Calculated properties

e + CF₂ICF₂I → F + CF₂ICFI+ + 2e (dissociative ionization, gas phase) (parent molecule: tetrafluoro-1,2-diiodoethane) was studied in r2SCAN-D4//ωB97X-D3(BJ), where its thermodynamic threshold energy at 0 K equals 12.71 eV.